Calculated properties

With DFT-PBE, we obtain for Al3AsSb2 (I-4m2) a computed band gap of 0.94 eV.

With DFT-PBEsol, we obtain for In2GaAlSb4 (P-4m2) (+1% uniaxial strain along [001]) a computed band gap of 0.00 eV.